{"compound": "pristine Cu(111)", "system": "reaction Hf(NMe2)4 → Hf(NMe2)3* + NMe2* (Hf(NMe2)4 = tetrakis(dimethylamido)hafnium) at a full inhibitor layer of butyltrihydroxysilane (bound by Si(nBu)(OH)3 → SiC4H11O3* + ½ H2; 5.4 per nm²), less one molecule per cell,, 10 Pa gas pressure, 1.48 nm² cell", "method": "transition-state theory on rev-vdW-DF2//r2SCAN+rVV10", "remark": "not checked against measurements; a surface atom is drawn up, over an unknown barrier; from a constrained structure, not a true saddle; the final products' energy is unknown; the inhibitors move aside, over an unknown barrier; the reference layer relaxed to a lower form; with estimated vibrations", "log10 of the net rate per site in s⁻¹, ignoring competing reactions (150 °C)": -47.3, "log10 of the net rate per site in s⁻¹, ignoring competing reactions (250 °C)": -39.3, "log10 of the net rate per site in s⁻¹, ignoring competing reactions (350 °C)": -33.8}
{"compound": "amorphous HfO2 with 6.7 OH/nm²", "system": "reaction Hf(NMe2)4 → HfC8H24N4(H)* (in which the surface's O-H bond parts, with what it took from the surface in brackets; Hf(NMe2)4 = tetrakis(dimethylamido)hafnium) at a full inhibitor layer of butyl(dimethylamino)dimethylsilane (bound by SiMe2(nBu)(NMe2) + H* → SiC6H15* + C2H7N; 2.5 per nm²), less one molecule per cell,, 10 Pa gas pressure, 1.19 nm² cell", "method": "transition-state theory on ωB97M-V//r2SCAN+rVV10", "remark": "not checked against measurements; one patch of a glass that a learned potential made; the product can fall back, so it assumes a further step that takes 1 s; with estimated vibrations", "log10 of the net rate per site in s⁻¹, ignoring competing reactions (150 °C)": -0.8, "log10 of the net rate per site in s⁻¹, ignoring competing reactions (250 °C)": -4.6, "log10 of the net rate per site in s⁻¹, ignoring competing reactions (350 °C)": -7.2}